bare (001) surface of monoclinic WO3, reaction H2 → H* + H* (dissociative adsorption), 1.08 nm² slab cell / HSE06-D3(BJ)//r²SCAN+rVV10 (remark: not checked against measurements) / reactant adsorption energy (negative if bound) -0.18 eV / reaction energy relative to the separated reactants 1.04 eV
H-covered Si(110) with one adatom bound to each topmost Si, etch step (*Si)(*SiH)2SiBr + HBr(g) → (*Si)(*SiH)SiBr2 + *SiH2 (HBr breaking the Si-Si chain bond), periodic slab with a lateral area of 1.25 nm² / HSE06-D3(BJ)//r²SCAN+rVV10 (remark: not checked against measurements) / E_ads of the reactant (negative if bound) -0.26 eV / reaction energy from separated reactants to product 1.03 eV
hydrogen-covered GaN(000-1), reaction B(C2H5)3(g) + H* → B(C2H5)2* + C2H6(g) (exchange with a surface group; the molecule's C atom bonds to the surface group's H atom, and the rest of the molecule stays on the surface) at a surface N atom, 75% H coverage of the top-layer atoms, lateral cell area 1.05 nm² / ωB97M-V//r²SCAN+rVV10 (remark: not checked against measurements) / reactant adsorption energy (negative if bound) -0.72 eV / reaction energy after desorption of the gaseous product, relative to the separated reactants -1.05 eV / reaction energy excluding product desorption (separated reactants to adsorbed products) -1.41 eV / product desorption energy 0.36 eV
bare (0001) surface of hexagonal La2O3, etch step SOCl2(g) → Cl (on 2 La) + SOCl (on 1 La and 1 O), with the surface's La-O formed (SOCl2 breaking its S-Cl bond), periodic slab with a lateral area of 1.20 nm² / r²SCAN+rVV10 (remark: not checked against measurements; the adsorbed state is a chemically bound adduct; the path starts from an adduct) / E_ads of the reactant (negative if bound) -0.98 eV